Simulation summary

Task: estimate the r2SCAN+U result for TlSnVF₆ (P1, no. 1).
Answer: formation energy per atom -2.65 eV atom⁻¹

Task: estimate the DFT-r2SCAN result for NbNi₄Au (F4̄3m, no. 216).
Answer: formation energy per atom -0.22 eV atom⁻¹

Task: estimate the DFT-r2SCAN result for Ni₅Si₃ (I4cm, no. 108).
Answer: formation energy per atom -0.46 eV atom⁻¹

Task: estimate the DFT-r2SCAN result for Nb₄Fe₅Zn (P4/mmm, no. 123).
Answer: formation energy per atom 0.07 eV atom⁻¹